Task: estimate the PBEsol result for BaSrTa2O6 (space group Amm2) (+2.4% uniaxial strain along [100]).
Answer: uniaxial stress, positive in tension 6.154 GPa

Task: estimate the PBEsol result for Sr2HfTiO6 (space group Pmm2) (+2.25% uniaxial strain along [100], other dimensions held).
Answer: uniaxial stress, positive in tension 6.789 GPa

Task: estimate the PBEsol result for LiZnP (space group F-43m) (+0.5% uniaxial strain along [001]) (remark: doubtful).
Answer: uniaxial stress, positive in tension 0.597 GPa

Task: estimate the PBE result for CuAu-ordered Ga2AsSb (space group P-4m2) (+4.5% uniaxial strain along [001]) (remark: doubtful).
Answer: uniaxial stress, positive in tension 3.034 GPa

Q: What does PBEsol give for SnZnCdO4 (space group Pmma, No. 51) (+3% strain along [001], no Poisson relaxation)?
A: The uniaxial stress, positive in tension is 5.451 GPa.

Task: estimate the PBEsol result for V2Ti3N5 (space group R-3m, No. 166) (uniaxial [0001] strain of +1%).
Answer: uniaxial stress, positive in tension 4.088 GPa

Q: What does PBEsol give for Ca2Cu (space group Pnma) (+1.2% uniaxial strain along [100]) (remark: doubtful)?
A: The uniaxial stress, positive in tension is 0.298 GPa.

Task: estimate the PBEsol result for B2 ZrCu (uniaxial [110] strain of +1.6%) (remark: doubtful).
Answer: uniaxial stress, positive in tension 1.125 GPa

Q: What does PBE give for TiZrHf2O8 (space group Pmm2, No. 25) (+3% strain along [100], no Poisson relaxation)?
A: The uniaxial stress, positive in tension is 8.720 GPa.

Task: estimate the PBE result for Cu2HgAgLa4Sb8 (space group I-42m, No. 121) (uniaxial [001] strain of -2%).
Answer: uniaxial stress, positive in tension -1.209 GPa

Task: estimate the PBE result for LiCu2P2 (space group I4/mmm) (-1.2% uniaxial strain along [001]) (remark: doubtful).
Answer: uniaxial stress, positive in tension -1.841 GPa

Task: estimate the PBEsol result for RhCuAl4 (space group I422) (+2% uniaxial strain along [001]).
Answer: uniaxial stress, positive in tension 3.069 GPa

Q: What does GFN1-xTB (tight binding) give for Sn3Ge (space group C2/m, No. 12) (uniaxial [100] strain of -0.75%) (remark: doubtful: it relaxed to a cell whose proportions differ from the given one's by over 8%)?
A: The uniaxial stress, positive in tension is -1.663 GPa.

Task: estimate the PBE result for Ta2O5 (space group Cmmm, No. 65) (+3% strain along [001], no Poisson relaxation).
Answer: uniaxial stress, positive in tension 18.08 GPa

Q: What does PBEsol give for NiCuAl2 (space group Imm2) (+1% uniaxial strain along [001], other dimensions held) (remark: doubtful)?
A: The uniaxial stress, positive in tension is 1.949 GPa.

Task: estimate the PBE result for beta-Si3N4 (uniaxial [11-20] strain of +3%).
Answer: uniaxial stress, positive in tension 9.518 GPa

Q: What does PBEsol give for Cu3N (space group Pm-3m, No. 221) (uniaxial [001] strain of -1.2%) (remark: doubtful)?
A: The uniaxial stress, positive in tension is -3.296 GPa.

Task: estimate the PBEsol result for AlGaO3 (space group R3c) (+1% uniaxial strain along [0001]) (remark: doubtful).
Answer: uniaxial stress, positive in tension 3.523 GPa

Task: estimate the optB88-vdW result for In2Ga3Sb5 (space group Imm2) (-3.6% uniaxial strain along [100], other dimensions held).
Answer: uniaxial stress, positive in tension -2.878 GPa

Task: estimate the PBEsol result for Tl2Ba2CuO6 (space group I4/mmm) (-1.5% uniaxial strain along [001]) (remark: doubtful).
Answer: uniaxial stress, positive in tension -1.370 GPa

Q: What does PBE give for AlIrRuTi (space group P4mm, No. 99) (+3% strain along [001], no Poisson relaxation)?
A: The uniaxial stress, positive in tension is 11.06 GPa.

Task: estimate the PBE+D3(BJ) result for Bi2Se (space group P-3m1, No. 164) (uniaxial [11-20] strain of +2.4%).
Answer: uniaxial stress, positive in tension 0.903 GPa

Task: estimate the PBEsol result for Sc2Cu2S3Se (space group C2, No. 5) (uniaxial [100] strain of -3%) (remark: doubtful).
Answer: uniaxial stress, positive in tension -0.787 GPa

Q: What does PBEsol give for cubic perovskite PbGeO3 (uniaxial [001] strain of -2%) (remark: doubtful)?
A: The uniaxial stress, positive in tension is -4.487 GPa.

Q: What does PBEsol give for InAg2Mg (space group Fm-3m, No. 225) (uniaxial [111] strain of -3%)?
A: The uniaxial stress, positive in tension is -5.053 GPa.

Q: What does PBEsol give for Cu4Ni (space group R-3m, No. 166) (uniaxial [0001] strain of +2.4%) (remark: doubtful)?
A: The uniaxial stress, positive in tension is 6.158 GPa.

Task: estimate the r2SCAN result for MoW3O12 (space group Amm2, No. 38) (uniaxial [010] strain of -2.4%).
Answer: uniaxial stress, positive in tension -5.493 GPa